Computed values

[HSE06] Y2CoAgO6 [R-3]: magnetic moment per atom = 0.20 μB/atom
[r2SCAN] Ti7Fe4Co2 [C2/m] (remark: doubtful): magnetic moment per atom = 0.48 μB/atom
[OFR2] HfTiMn2Cu8Ga4 [I4/mmm]: magnetic moment per atom = 0.51 μB/atom
[PBEsol] Ra2LaOsO6 [Fm-3m], +3% equibiaxial strain in (001), other strain components zero: magnetic moment per atom = 0.29 μB/atom
[vdW-DF2] GdCr4C4 [I4/m] (remark: doubtful): magnetic moment per atom = 0.72 μB/atom
[HSE06] Pr2Fe2O3Se2 [I4/mmm], +1.5% (001) biaxial strain: magnetic moment per atom = 1.33 μB/atom
[TASK] Fe4PtPdNi2 [Cmmm], P = 5 GPa: magnetic moment per atom = 1.79 μB/atom
[PBEsol] Fe5Ni4Si3 [C2/m]: magnetic moment per atom = 0.79 μB/atom
[r2SCAN] PbVF6 [R-3]: magnetic moment per atom = 0.12 μB/atom
[r2SCAN] Mn6GaGe [P4/mmm], +2% equibiaxial strain in (100), other strain components zero: magnetic moment per atom = 0.85 μB/atom
[PBEsol] Ni8N [Fm-3m], ferromagnetic order: magnetic moment per atom = 0.25 μB/atom
[M08-HX] Cs3RbRhO4 [Cm], [010]–[100] shear strain: +1.8%: magnetic moment per atom = 0.33 μB/atom
[r2SCAN] Y3Co7Ni2 [R-3m]: magnetic moment per atom = 0.83 μB/atom
[LDA] Y3TiO [Pm-3m], on the lattice of Y3ZrO: magnetic moment per atom = 0.11 μB/atom
[HSE06] CoCrRhSe4 [Cm], FM configuration: magnetic moment per atom = 0.58 μB/atom
[TM] SrCaFeGeO6 [P42/mmc]: magnetic moment per atom = 0.40 μB/atom